Computed values

Formula; Space group; Case; Method; Remark; Result
2H-AlAgO2; -; shear strain of +6.75% between the [0001] and [11-20] directions; MACE-MPA-0 (machine-learned potential); -; "strain energy per atom 5.203 meV/atom; shear stress σs 2.133 GPa"
SnPbSeTe; P4mm; uniaxial ε_[001] = +3%, ε⊥ = 0; GGA-PBEsol; doubtful; strain energy per atom 5.534 meV/atom
α-Al2SrO4; -; -1.5% (100) biaxial strain; rigid-ion Morse (force field); -; "strain energy per atom 1.950 meV/atom; average of the two in-plane principal stresses (tension taken as positive) -1.631 GPa"
Sr2CdGeN; P21/m; -1% biaxial strain in the (001) plane; PET-MAD-S 1.6 (machine-learned potential); -; "strain energy per atom 1.417 meV/atom; average of the two in-plane principal stresses (tension taken as positive) -0.963 GPa"